Simulation summary

According to DFT (r2SCAN), tetragonal InRu₂Ta in P4/mmm has a resistivity × MFP, worst axis of 117 ×10⁻¹⁶ Ω m². At the DFT (r2SCAN) level, rhombohedral Cr₇Mo₆ in R3̄m shows a resistivity × MFP, worst axis of 14.5 ×10⁻¹⁶ Ω m². According to DFT (r2SCAN), CaMg3Cu8 in R3m has a resistivity × MFP, worst axis of 13.5 ×10⁻¹⁶ Ω m². At the DFT (r2SCAN) level, tetragonal Ga₃Ge₄La₂Pd in P4̄m2 shows a resistivity × MFP, worst axis of 88.1 ×10⁻¹⁶ Ω m². At the DFT (r2SCAN) level, Fe3Ir8 in C2/m shows a resistivity × MFP, worst axis of 17.9 ×10⁻¹⁶ Ω m² and a spin polarization P of the electric current of -2 %. According to DFT (r2SCAN), monoclinic CuMnS₃Sr in P2₁/m has a resistivity × MFP, worst axis of 55.2 ×10⁻¹⁶ Ω m² and a spin polarization P of the electric current of 98 %. According to DFT (r2SCAN), TaPd9Sb2 in P4/mmm has a resistivity × MFP, worst axis of 25.2 ×10⁻¹⁶ Ω m². At the DFT (r2SCAN) level, orthorhombic GdLa₂Mg₃PtRh₂ in Amm2 shows a resistivity × MFP, worst axis of 30.4 ×10⁻¹⁶ Ω m² and a spin polarization P of the electric current of -6 %. According to DFT (r2SCAN), Ba2CuZn4Ga3 in P-4m2 has a resistivity × MFP, worst axis of 33.5 ×10⁻¹⁶ Ω m². At the DFT (r2SCAN) level, rhombohedral Au₄BaCaSn₂ in R3̄m shows a resistivity × MFP, worst axis of 34.1 ×10⁻¹⁶ Ω m². At the DFT (r2SCAN) level, ZrPd6Au2 in P42/mnm shows a resistivity × MFP, worst axis of 22.5 ×10⁻¹⁶ Ω m². According to DFT (r2SCAN), orthorhombic Sn₄Y₃ in Cmcm has a resistivity × MFP, worst axis of 40.9 ×10⁻¹⁶ Ω m². At the DFT (r2SCAN) level, VPd5Cu2 in I4/mmm shows a resistivity × MFP, worst axis of 19.9 ×10⁻¹⁶ Ω m². According to DFT (r2SCAN), monoclinic OPd₂Y₆ in P2₁/c has a resistivity × MFP, worst axis of 38.3 ×10⁻¹⁶ Ω m² and a spin polarization P of the electric current of -11 %. According to r²SCAN+U, Sr2NiNbO6 in I4/m has a resistivity × MFP, worst axis of 72.6 ×10⁻¹⁶ Ω m² and a spin polarization P of the electric current of 100 %. According to DFT (r2SCAN), orthorhombic CCr₃ in Cmcm has a resistivity × MFP, worst axis of 74.0 ×10⁻¹⁶ Ω m².